{"formula": "Zn-decorated Σ3(112)/[1-10] STGB in fcc-Cu", "case": "substituting for Cu, 6.39 solute atoms per nm²", "xc": "DFT-r2SCAN", "shortest Zn–Cu interatomic distance [Å]": 2.52, "minimum Zn-Zn distance [Å]": 2.53, "q_Bader(Zn solute) [e]": 0.21, "GB expansion along the plane normal, referenced to the clean GB [Å]": 0.13}